Calculated properties

We ran r2SCAN meta-GGA on tetragonal Y2CuAg (P4/mmm, no. 123) and found that its imaginary part of the dielectric constant due to interband transitions at 3 eV is 5.5 and its imaginary part of the dielectric constant due to interband transitions at 5 eV is 7.2. When tetragonal Sr2RhPd4Sb3 (P-4m2, no. 115) is calculated with r2SCAN meta-GGA, the imaginary part of the dielectric constant due to interband transitions at 0.5 eV is 64, the imaginary part of the dielectric constant due to interband transitions at 0.75 eV is 30, the imaginary part of the dielectric constant due to interband transitions at 1 eV is 22, the imaginary part of the dielectric constant due to interband transitions at 1.25 eV is 21, the imaginary part of the dielectric constant due to interband transitions at 1.5 eV is 18 and the imaginary part of the dielectric constant due to interband transitions at 2 eV is 11.